- Ru2O3 (C2/c, No. 15): HSE06 (remark: doubtful: it includes the strain energy of another functional's geometry) formation energy per atom -0.81 eV/atom
- W3MoS7O (Pm, No. 6): r²SCAN+D3(BJ) formation energy per atom -1.10 eV/atom